Computed values

Calculations on a surface W atom (bonded to O and 10 W, and to C of the adsorbate; 1.1 Å below the adsorbate-free surface's top heavy atom; one of 2 alike) beside the adsorbed product of the step InMe3 → InMe2* + Me* on W(110)-(2×1) with 0.5 ML of O in threefold hollow sites (areal coverage of 0.88 per square nanometer) with r²SCAN on r²SCAN+rVV10 geometries (remark: the product may have lower forms) yield a Bader charge of W (ground state) of 0.60 e and a Bader charge of W (with the core hole, counting its charge) of 0.04 e.